| Crystal | Symmetry | System | Functional | Remark | Result | experiment |
|---|---|---|---|---|---|---|
| Sb3O4Cl | P4/mmm | - | r²SCAN | - | volume per atom 16.0 Å3/atom | - |
| ordered Zr0.2Ti0.8C | I4/m | H interstitial (H_i) | r²SCAN | - | binding energy for single-H insertion -0.78 eV; relaxation volume of one H interstitial 2.7 Å3; Δμ_tot of the cell upon incorporation of a single H atom 0.00 μB | - |
| BiZr2F11 | Pba2 | - | r²SCAN | - | hole self-trapping energy 1.56 eV; self-trapped hole level depth 4.27 eV | - |
| half-Heusler CoNbSb | - | - | PBEsol | - | heat of formation -0.26 eV per atom | - |
| SnMgSr3O6 | R-3c | - | PBEsol | - | volume per atom 14.0 Å3/atom | - |
| H in Pd with 200 ppm vacancies at 25 °C and +0.6 GPa | - | - | PBE with harmonic solubility and trapping | positive pressure is hydrostatic tension | log10 of the apparent Sieverts' law constant in mol/(m³ Pa^0.5) 3.07 | - |
| Al5Hf2 | Cmcm | - | r²SCAN | - | total magnetic moment per atom 0.00 μB per atom | - |
| boron nitride | P-6m2 | - | r²SCAN+D4 | - | ρ 2.32 g/cc; E_compound − E_competing phases -1248 meV/atom | BN (cubic (β), F-43m): density = 3480 kg/m³ |